Task: estimate the DFT-PBE result for a sheet of Sb$_2$SeTe$_2$.
Answer: ionization energy 5.03 eV

Q: What does HSE06@PBE give for SnGeO4 (Cmmm) (+1.5% uniaxial strain along [010], other dimensions held)?
A: The calculated E$_{gap}$ is 2.23 eV.